Compound, Symmetry, Case, Method, Volume [Å³/atom]
CuAu-ordered Al0.5Ga0.5N, P-4m2, 1 + 1 superlattice, DFT-PBEsol, 10.9
Zr2Ge, I4/mcm, -, DFT-HSE06, 19.9
GaMnB, C2/m, -, PET-OMat-S (machine-learned potential), 10.8
NbSeS, P3m1, 1 + 1 superlattice, r²SCAN+D3(BJ), 20.5
InCuYTbC, Pmm2, 2 + 2 superlattice, DFT-PBEsol, 19.0
PdNiCo4Zr4, Pmmm, 1 + 1 superlattice, DFT-PBEsol, 15.1
GaLiCo4Ge2, P4/nmm, 2 + 2 superlattice, optPBE-vdW, 11.7
Zn2Ir2VTiMg2, P-4m2, 1 + 1 superlattice, SevenNet-0 (machine-learned potential), 15.2